Simulation summary

- dangling bond on an As atom back-bonded to two Ga atoms close to the As-terminated GaAs(001)/Al2O3 interface, 0.7 Å into the GaAs from interface 1, the upper As-terminated (001) face of GaAs against Al2O3, total charge -1, reaction: As-H + H in a bond of the channel → bare As + H2: HISS (remark: one path at one site in one model; the bonds that change differ from those named; the H2 is bound to the site; an end point may not be fully relaxed; more than one step, with one saddle converged; not checked against measurements) energy of the transition state relative to the neutral dangling bond alone, H2 in the gas and an electron at the conduction edge of GaAs -0.26 eV